Bi2NiMnO6 in C2/c
functional: r2SCAN+U
frequency of the highest phonon mode: 643 1/cm
mean vibrational frequency: 314 1/cm
Debye temperature from the mean lattice vibrational frequency: 603 K
maximum phonon gap width Δω_max: 0 1/cm
zero-point energy: 58.4 meV/atom
gravimetric heat capacity at constant volume (298 K): 0.320 J g⁻¹ K⁻¹

Eu5Si3H in I422, #97
functional: DFT-r2SCAN
frequency of the highest phonon mode: 873 1/cm

SrBr2·H2O in Pnma, #62
functional: DFT-r2SCAN
frequency of the highest phonon mode: 3698 1/cm
zone-center wavenumber ν_LO of the highest longitudinal mode: 3698 1/cm
mean vibrational frequency: 654 1/cm
Debye temperature from the mean lattice vibrational frequency: 1254 K
maximum phonon gap width Δω_max: 2007 1/cm
zero-point energy: 121.6 meV/atom

K2AuSb in Cmcm, #63
functional: r2SCAN+rVV10
frequency of the highest phonon mode: 191 1/cm
zone-center wavenumber ν_LO of the highest longitudinal mode: 191 1/cm
mean vibrational frequency: 93 1/cm
Debye temperature from the mean lattice vibrational frequency: 178 K
maximum phonon gap width Δω_max: 0 1/cm
zero-point energy: 17.2 meV/atom